First-principles data

| Crystal | Space group | Case | Method | Remark | Lowest ω_opt(Γ) (< 0 if imaginary) [1/cm] |
|---|---|---|---|---|---|
| GeSiS₄ | I4̄ | -1.5% uniaxial strain along [001] | DFT (PBE) | - | 99.77 |
| cubic WO₃ | - | +1.6% biaxial strain in the (001) plane | DFT (PBEsol) | - | -331.5 |
| Li₃Zn | Fm3̄m | - | DFT (PBEsol) | - | 179.2 |
| GeSi₇ | Cmm2 | at 3 GPa | GFN1-xTB (tight binding) | - | 82.02 |
| CuAg₂TeS₃I | Cm | - | DFT (PBE) | - | 26.58 |
| Al₈C₃Si₃ | C2/m | - | SevenNet-0 (machine-learned potential) | doubtful: it relaxed to a cell whose proportions differ from the given one's by over 8% | 12.38 |
| InP | Pa3̄ | - | DFT (PBEsol) | - | 53.40 |
| InGaAl2P4 | R3m | -2% biaxial strain in the (0001) plane | PET-OMAD-S (machine-learned potential) | - | 48.56 |
| TiMoN2 | P63/mmc | - | DFT (r2SCAN) | - | 129.1 |
| rock-salt LaSb | Fm-3m | +1.5% biaxial strain in the (001) plane, other dimensions held | DFT (r2SCAN) | - | 104.4 |
| YInB₂N₄ | Cm | at 10 GPa | DFT (PBE) | - | 29.90 |
| Pb2SeTe | R-3m | +1% biaxial strain in the (0001) plane | DFT (LDA) | - | 12.34 |
| TaWMo₂C₄ | P6̄m2 | - | PET-MAD-S 1.6 (machine-learned potential) | - | 86.59 |
| Nb₈AsP₇ | C2 | - | MACE-MPA-0 (machine-learned potential) | - | 108.9 |
| CuNbO₃ | R3c | - | DFT (PBE) | - | 69.26 |
| Pb₃ZnTe₄ | R3̄m | - | PET-MAD-S 1.6 (machine-learned potential) | - | -36.98 |